monoclinic CaMg₃H₄N₄ (P2)
functional: hybrid DFT (HSE06)
computed minimum direct energy gap: 3.572 eV

GaB3N4 (Pm), on the lattice of ScB3N4
functional: hybrid DFT (HSE06)
computed minimum direct energy gap: 2.819 eV

Mg3Hg2Se3Te2 (Cm)
functional: GW (G0W0@PBEsol)
computed minimum direct energy gap: 1.130 eV

trigonal LaHfNbO₆ (P3̄1c), -1% (0001) biaxial strain
functional: DFT (LDA)
computed minimum direct energy gap: 3.847 eV